## molybdenum (space group #229), random distribution of interstitial boron, 12.0 defects per 100 lattice sites, static lattice, directionally averaged
PBEsol + Kubo-Greenwood results
remark: not checked against measurements
residual resistivity ρ0: 57.3 μΩ-cm
specific residual resistivity of the defects ρ0/c: 4.8 μΩ cm per % of sites

## CuAl2 (space group I4/mcm), free-standing 1.12 nm thick (101) film, 18 atomic layers, both faces Al-terminated and cut 0.34 Å above the next Cu layer
PBEsol on rescaled r2SCAN geometries results
remark: this method missed its lab check on elements' work functions; partly reconstructed from the ideal cut
workfunction ϕ: 4.50 eV

## gas-phase reaction [HfF4]2 → 2 HfF4
ωB97M(2)//PBE0-D3(BJ) results
remark: not checked against measurements
dissociation enthalpy at 298 K: 103.6 kJ mol⁻¹

## wurtzite Al0.83Sc0.17N with 16.7% In on the cation sublattice, zero external stress, random alloy modelled by one Al32Sc8In8N48 SQS, no domain walls
r2SCAN+rVV10 results
remark: not checked against measurements
elastic tensor component C11: 315 GPa
elastic tensor component C12: 139 GPa
elastic tensor component C13: 120 GPa
elastic tensor component C33: 282 GPa
elastic tensor component C44: 92 GPa

## the aqueous cleavage of the Ge-H bond of Ge(SiH3)(OH)2-H (a cluster model of SiGe) by F⁻, 3 further explicit waters, etchant at 1 mol/L, an alternative to the lowest path found, associative path
PBE0-D3(BJ)/SMD//B3LYP-D4 results
remark: this method missed its lab check; ωB97M-V's barriers for Ge and SiGe are far above those from measured etch rates
effective activation Gibbs energy at 25 °C (maximum rise above the lowest preceding minimum, reactants included): 132.6 kJ mol⁻¹

## amorphous HfO2 with 6.7 OH per nm², N atom (bonded to 2 C and Hf; accepting an H bond from O) of intact adsorbed HfCp(NMe2)3, coverage 0.84 per nm²
PBEsol ΔSCF on r2SCAN+rVV10 geometries results
remark: not checked against measurements; one small patch, and a learned potential made the glass; at best metastable, as a reacted form is lower; a bond of the surface opens
XPS N 1s chemical shift referenced to N bonded to 2 C and one Hf in gaseous tris(dimethylamido)cyclopentadienylhafnium: -0.16 eV

## rutile magnesium difluoride, S_F
r2SCAN with HSE06 band edges results
remark: the host's gap may be too narrow; this method missed its lab check
charge-state transition level (-1/0) referenced to the VBM: 5.71 eV
charge-state transition level (-1/0) under the CBM: 3.76 eV

## amorphous In-Ga-Zn oxide (In:Ga:Zn = 3:1:2), In atom (bonded to 5 O at 2.13 to 2.19 Å), defect-free, quenched sample 6
r2SCAN meta-GGA results
remark: such values missed their lab check, which had only other elements; a learned potential made the glass
QCC C_Q for In-115: 212 MHz
asymmetry ηQ of the quadrupole coupling tensor: 0.50